Simulation summary

gaseous TaH2F3, name: trifluorodihydridotantalum
functional: PBE0-D3(BJ)//ωB97X-D3(BJ)
remark: not checked against measurements
VIE: 11.76 eV
adiabatic ionization potential with rearrangement of the cation: 8.97 eV
vertical first electron affinity: 0.55 eV
AEA: 1.26 eV
anion vertical electron detachment energy (VEDE): 2.31 eV

gaseous BeBr, name: beryllium monobromide
functional: B2GP-PLYP-D3(BJ)//ωB97X-D3(BJ)
remark: not checked against measurements
VIE: 8.63 eV
IP_ad: 8.54 eV
vertical first electron affinity: 1.01 eV
AEA: 1.14 eV
anion vertical electron detachment energy (VEDE): 1.34 eV

gaseous Co(EtCp), name: (ethylcyclopentadienyl)cobalt
functional: r²SCAN-D4//ωB97X-D3(BJ)
VIE: 6.49 eV
IP_ad: 6.44 eV

gaseous BeCl2, name: beryllium dichloride
functional: B2GP-PLYP-D3(BJ)//ωB97X-D3(BJ)
remark: not checked against measurements
VIE: 12.13 eV
IP_ad: 12.13 eV
AEA: 0.25 eV
anion vertical electron detachment energy (VEDE): 1.29 eV

gaseous SiCl2(NMe2), name: dichloro(dimethylamido)silicon
functional: r²SCAN-D4//ωB97X-D3(BJ)
remark: not checked against measurements
VIE: 7.70 eV
IP_ad: 6.75 eV
vertical first electron affinity: 0.93 eV
AEA: 2.06 eV
anion vertical electron detachment energy (VEDE): 3.01 eV

gaseous Ru(OH)3, name: trihydroxoruthenium
functional: B2GP-PLYP-D3(BJ)//ωB97X-D3(BJ)
remark: not checked against measurements
VIE: 8.62 eV
IP_ad: 8.39 eV
vertical first electron affinity: 1.27 eV

gaseous SnH3(NHtBu), name: (tert-butylamido)trihydridotin
functional: r²SCAN-D4//ωB97X-D3(BJ)
remark: not checked against measurements
VIE: 8.12 eV
IP_ad: 7.53 eV

gaseous SiCl3(dmae), name: trichloro(2-dimethylaminoethoxy)silane
functional: ωB97M-V//ωB97X-D3(BJ)
remark: not checked against measurements
VIE: 8.71 eV
IP_ad: 7.77 eV
AEA: 0.26 eV
anion vertical electron detachment energy (VEDE): 2.25 eV